Q: What does PBE+D3(BJ) give for cadmium metastannate (space group Pnma, #62)?
A: The volume is 12.7 Å³ per atom.

Q: What does SevenNet-0 (machine-learned potential) give for WMoSi4 (space group P2) (+0.8% biaxial strain in the (010) plane)?
A: The volume is 13.7 Å³ per atom.

Q: What does DFT-PBE give for InPt6As (space group P4/mmm, #123)?
A: The volume is 16.3 Å³ per atom.

Task: estimate the DFT-PBE result for ordered CdSe0.5Te0.5 (space group R-3m, #166).
Answer: volume 26.0 Å³ per atom

Q: What does DFT (LDA) give for Zr2SnBaO6 (space group P4/mmm, #123)?
A: The volume is 14.1 Å³ per atom.

Task: estimate the optB88-vdW result for MoW2TiS8 (space group P3m1, #156) (-1.5% axial strain in the [11-20] direction).
Answer: volume 18.3 Å³ per atom

Q: What does DFT (r2SCAN) give for Sn8AuNi (space group C222, #21)?
A: The volume is 24.0 Å³ per atom.

Task: estimate the DFT-PBE result for ordered W0.5Mo0.5O3 (space group P4mm, #99) (biaxially strained by +2% in the (001) plane).
Answer: volume 14.7 Å³ per atom